We ran DFT-PBEsol on Tm3Ru2Ge3 [Cmcm] and found that its density is 10.21 g/cm³, its energy above competing phases is -7 meV/atom and its states at Fermi level is 0.39 per eV per atom. When SrFeN2 [P-1] is calculated with DFT (r2SCAN), the bulk modulus is 82 GPa. When Rb2AgPS4 [P-1, triclinic] is calculated with HSE06+D3, the volume is 26 Å³/atom. When Cu2BeSiTe4 [I-4, tetragonal] is calculated with HSEsol, the calculated least direct gap is 1.78 eV, the density is 5.74 g/cm³ and the energy above competing phases is -14 meV/atom. When NaSmSe2 [R-3m, rhombohedral] is calculated with DFT (r2SCAN), the formation energy is -2.0 eV/atom. We ran derived from AMSET without the carriers' screening of phonons (r2SCAN's bands fitted to HSE06's, with spin-orbit coupling), and from the phonons' Boltzmann equation (r2SCAN+rVV10) on CuZn2GaTe4 [I-42m, tetragonal] and found that its peak figure of merit with holes at 600 K for the lattice scaled from 300 K is 0.181. When scheelite-type yttrium arsenate [I41/a, tetragonal] (temperature: 300, grain: 20, mass of: As, mass: 50.9) is calculated with Boltzmann equation in r2SCAN, with As's mass set to 50.9, the share of the lattice thermal conductivity that is tunnelling between modes at 300 K by the Boltzmann equation in r2SCAN, with one element's mass changed is 2.73 %, the share of the heat-carrying phonons' scattering that is by four-phonon collisions at 300 K by the Boltzmann equation in r2SCAN, with one element's mass changed is 2.7 %, the free path beyond which half of the heat is carried at 300 K by the Boltzmann equation in r2SCAN, with one element's mass changed is 33.7 nm, the lattice thermal conductivity along a at 300 K by the Boltzmann equation in r2SCAN, with one element's mass changed is 11.99 W/(m K), the lattice thermal conductivity along b at 300 K by the Boltzmann equation in r2SCAN, with one element's mass changed is 11.99 W/(m K) and the lattice thermal conductivity along c at 300 K by the Boltzmann equation in r2SCAN, with one element's mass changed is 8.63 W/(m K). In experiments on HfB (phase not stated), the formation enthalpy is -47 kcal/mol (298 K). When FeB-type hafnium monoboride [Pnma, orthorhombic] is calculated with DFT-PBEsol, the formation energy is -0.8 eV/atom. We ran DD-RSH-CAM with spin-orbit coupling on BiZrO4 [P-1, triclinic] and found that its calculated band gap is 2.9 eV. When the (010) surface of Ba3Au2Sn3 [Cmcm] is calculated with DFT (r2SCAN), the work function is 3.1 eV. When SrZn2O3 [Cmc21, orthorhombic] is calculated with PBE0, the net magnetic moment is 0.0 μB/atom. When the (010) face of Zr2Se3 [C2/m, monoclinic] is calculated with DFT (r2SCAN), the work function is 4.2 eV. When Li2ZnSnTe4 [I-42m, tetragonal] is calculated with r2SCAN+rVV10, the density is 4.81 g/cm³, the energy above competing phases is 17 meV/atom and the cohesive energy is 2.93 eV/atom. When In3S4 [P-43m, cubic] is calculated with r2SCAN+rVV10, the width of the clear window above the lowest plasmon is 0.49 eV, the width of the hyperbolic range of photon energy is 0.00 eV, the chroma C* is 15, the lightness L* is 40, the redness a* is -1 and the yellowness b* is -15. When olivine-type Mg2SnSe4 is calculated with hybrid DFT (HSE06), the calculated least direct gap is 2.37 eV and the calculated band gap with spin-orbit coupling is 2.24 eV. When TaRhGa [P-62m, hexagonal] is calculated with DFT (r2SCAN), the density is 12.88 g/cm³, the energy above competing phases is 25 meV/atom, the cohesive energy is 5.96 eV/atom and the states at Fermi level is 0.49 per eV per atom. When tungsten sulfoselenide (WSeS) [P-3m1, trigonal] is calculated with Boltzmann equation in r2SCAN+rVV10, the share of the lattice thermal conductivity that is tunnelling between modes at 300 K by the Boltzmann equation in r2SCAN is 0.03 %, the ratio of the best direction's lattice thermal conductivity to the worst's at 300 K by the Boltzmann equation in r2SCAN is 41.72, the lattice thermal conductivity in its worst direction at 300 K by the Boltzmann equation in r2SCAN is 1.94 W/(m K), the mean width of the phonons, as a share of their frequency, at 300 K by the Boltzmann equation in r2SCAN is 0.18 % and the mean lattice thermal conductivity at 300 K by the Boltzmann equation in r2SCAN is 54.47 W/(m K). We ran r2SCAN+U on Ca2TaMoO6 [P21/m, monoclinic] and found that its free path beyond which half of the heat is carried at 300 K by the Boltzmann equation in r2SCAN+U is 28.9 nm, its share of the heat-carrying phonons' scattering that is by four-phonon collisions at 300 K by the Boltzmann equation in r2SCAN+U is 8.0 % and its share of the lattice thermal conductivity in r2SCAN+U at 300 K that is left in grains of 50 nm is 63.7 %. We ran r2SCAN+U, harmonic on FeIrO4 [I41md, tetragonal] and found that its lowest optical phonon at Γ (negative if imaginary) by r2SCAN+U is 126 cm⁻¹, its highest phonon at Γ without the LO shift by r2SCAN+U is 701 cm⁻¹, its lowest phonon among the waves that double the cell (negative if imaginary) by r2SCAN+U is 87 cm⁻¹, its most imaginary phonon (negative, or 0 if there is none) by r2SCAN+U is 0 cm⁻¹, its top of the phonon spectrum by r2SCAN+U is 714 cm⁻¹ and its mean phonon frequency by r2SCAN+U is 388 cm⁻¹. We ran r2SCAN+rVV10 on the (213) face of Ag3GeTe4 [I-42m, tetragonal] and found that its surface energy is 0.5 J/m2. When MgCoO2 [P21/m, monoclinic] is calculated with Boltzmann equation in r2SCAN+U (remark: without scattering by spins), the ratio of the best direction's lattice thermal conductivity to the worst's at 300 K by the Boltzmann equation in r2SCAN+U is 1.47, the lattice thermal conductivity in its worst direction at 300 K by the Boltzmann equation in r2SCAN+U is 12.16 W/(m K) and the mean lattice thermal conductivity in r2SCAN+U at 300 K is 14.5 W/(m K). When Pd3Se2 [R32, rhombohedral] is calculated with r2SCAN, from the optical spectrum, the plasma energy of the free electrons is 3.42 eV. When K2As2P [Fmmm, orthorhombic] is calculated with hybrid DFT (HSE06), the calculated band gap is 1.0 eV. We ran derived from displacements and Berry phases for the dielectric response (r2SCAN+U) on vanadium monoxide (VO) [Pmmn, orthorhombic] and found that its mean frequency of the polar vibrations is 437 cm⁻¹. We ran Boltzmann equation in PET-MAD, on a structure that the potential relaxed and DFT didn't on RbSr(CO3)F [P-6m2] (temperature: 300) and found that its mean width of the phonons, as a share of their frequency, at 300 K by the Boltzmann equation in a learned potential is 15.75 %. When Fe3CoAl4 [I4/mmm] is calculated with r2SCAN, from the optical spectrum, the plasma energy of the free electrons is 3.17 eV. When the (10-11) face of BaRu2O6 [P-31m, trigonal] is calculated with DFT (r2SCAN), the surface energy is 0.8 J/m2. We ran HSE06+D3 on Sc3Ga5O12 [Ia-3d, cubic] and found that its static dielectric constant is 19. When the (103) face of Ca2Cu7Al3 [P2/m, monoclinic] is calculated with DFT (r2SCAN), the surface energy is 1.3 J/m2. When Ba3TiO5 [I4/mcm, tetragonal] is calculated with an optimally tuned hybrid (PBE-based, with a spin-orbit correction), the calculated excess of the least direct gap over the band gap, by the optimally tuned hybrid is 0.01 eV. When Cu2BeSnSe4 [I-4] is calculated with r2SCAN+rVV10, the density is 5.57 g/cm³, the energy above competing phases is 19 meV/atom and the cohesive energy is 3.78 eV/atom. When Co2Si [Pnma] is calculated with DFT (r2SCAN), the net magnetic moment is 0.5 μB/atom.